the reaction RuCl(CO)3* → Ru(CO)3* + Cl* on Al-terminated RuAl(100) by harmonic transition-state theory on RPBE//rev-vdW-DF2 → log10 of the forward rate constant in s⁻¹ (200 °C) 13.0, log10 of the forward rate constant in s⁻¹ (300 °C) 13.1, log10 of the forward rate constant in s⁻¹ (400 °C) 13.1, log10 of the backward rate constant in s⁻¹ (300 °C, per site at unit coverages) -4.2
CF₃C(O)O(ads) → CF₃CO(ads) + O(ads) on the Ir(111) surface by harmonic transition-state theory on RPBE//rev-vdW-DF2 → log10 of the forward rate constant in s⁻¹ (200 °C) -3.7, log10 of the forward rate constant in s⁻¹ (300 °C) -0.8, log10 of the forward rate constant in s⁻¹ (400 °C) 1.2, log10 of the backward rate constant in s⁻¹ (300 °C, per site at unit coverages) 4.0
H atom transfer from adsorbed Mo(OH)Cl₄ to the Si-terminated (112) surface of tetragonal MoSi₂, leaving MoOCl₄* by harmonic transition-state theory on rev-vdW-DF2 (remark: this method missed its lab check on barriers) → log10 of the forward rate constant in s⁻¹ (200 °C) 1.7, log10 of the forward rate constant in s⁻¹ (300 °C) 3.7, log10 of the forward rate constant in s⁻¹ (400 °C) 5.1
SiH₃N(CH₃)₂(ad) → SiH₂N(CH₃)₂(ad) + H(ad) on Ni/Si-terminated NiSi(111) precovered with 2.6 × 10¹⁴ Si atoms/cm², in-plane cell area 1.16 nm² by harmonic transition-state theory on r²SCAN+rVV10//rev-vdW-DF2 (remark: the same calculation in rev-vdW-DF2 missed its lab check on clean surfaces' barriers; the saddle is mainly another motion than the bond's breaking; may be too fast, as any rise to the separated fragments isn't counted) → log10 of the forward rate constant in s⁻¹ (200 °C) 8.6, log10 of the forward rate constant in s⁻¹ (300 °C) 9.3, log10 of the forward rate constant in s⁻¹ (400 °C) 9.8, log10 of the reaction probability per collision from the gas (300 °C) -0.6